* aqueous [GeF4]²⁻, seesaw, singlet: B3LYP-D4/C-PCM with 12 explicit outer waters average Ge–F bond length 2.075 Å, number of hydrogen bonds accepted from the solute by outer-shell water molecules 0.00, number of hydrogen bonds donated to the solute by outer-shell water molecules 7